SrIr3B2 (space group P6/mmm) | DFT (r2SCAN) | ρ × λ (worst axis): 23.9 ×10⁻¹⁶ Ω m²
Cr2VTe4 (space group Cm) | DFT (r2SCAN) | ρ × λ (worst axis): 78.0 ×10⁻¹⁶ Ω m² | degree of transport spin polarisation: 93 %
monoclinic Ca4IrZn (space group C2/c) | DFT (r2SCAN) | ρ × λ (worst axis): 36.7 ×10⁻¹⁶ Ω m²
tetragonal Ca2MgZn4Si3 (space group P-4m2) | DFT (r2SCAN) | ρ × λ (worst axis): 128 ×10⁻¹⁶ Ω m²